IrPt7Ge2Si6 (space group Pm), on the lattice of IrNi7Ge2Si6
functional: PBEsol
N(E) within ~0.4 eV of EF: 0.203 states/eV per atom

CuFeSe2 (space group P3m1)
functional: LDA
magnetic moment: 0.91 μ_B/atom

MgZn (space group P-6m2), under biaxial strain of +1.5% in the (0001) plane
functional: PBEsol
softest optical mode frequency at q = 0 (negative if unstable): 160.8 cm⁻¹

Zr3Cu2Zn (space group Fd-3m), at 6 GPa
functional: PET-MAD-S 1.6 (machine-learned potential)
volume: 16.5 Å³ per atom

InTe (space group I4/mcm)
functional: r2SCAN
remark: without LO-TO splitting
highest phonon wavenumber at q = 0 (without LO–TO splitting): 187 cm⁻¹

SnGeO4 (space group I41md)
functional: revPBE+D3
hole effective mass mh* harmonically averaged over directions: 1.447 m_e

As2Se3, nanosheet, uniaxially strained in-plane by -1.2%, normal to a shortest lattice vector
functional: PBE0@PBE
calculated band gap: 1.84 eV

arsenopyrite FeAsS, under biaxial strain of -2% in the (100) plane
functional: LDA
conduction-band effective mass: 2.38 m_e